Calculated properties

Task: estimate the r2SCAN result for Hf3Ru2Pt (space group P4/mmm).
Answer: field gradient Vzz (Ru) 2.58 ×10²¹ V/m², field gradient's asymmetry (Ru) 0.00, quadrupole coupling size (Ru) 28.7 MHz and highest NQR line (Ru) 8.61 MHz

Q: What does r2SCAN give for LaNb7O12 (space group P21/c)?
A: The field gradient Vzz (La) is -9.52 ×10²¹ V/m², the field gradient's asymmetry (La) is 0.15, the quadrupole coupling size (La) is 47.4 MHz and the highest NQR line (La) is 10.1 MHz.

Task: estimate the r2SCAN result for CaTiO3 (space group Cmcm).
Answer: field gradient Vzz (Ti) -0.31 ×10²¹ V/m², field gradient's asymmetry (Ti) 0.54, quadrupole coupling size (Ti) 1.84 MHz and highest NQR line (Ti) 0.382 MHz

Q: What does r2SCAN give for Ca2IrGa7 (space group P-4m2)?
A: The field gradient Vzz (Ca) is -0.81 ×10²¹ V/m², the field gradient's asymmetry (Ca) is 0.08, the quadrupole coupling size (Ca) is 0.799 MHz and the highest NQR line (Ca) is 0.171 MHz.